Computed values

NaLiO (space group #12)
functional: DFT (r2SCAN)
total magnetic moment per atom: 0.00 Bohr magnetons per atom

MgF2 (space group Fd-3m)
functional: r2SCAN+U
calculated energy band gap: 7.48 eV
observed: MgF2 (P42/mnm): optical gap = 11.8 eV (single crystal)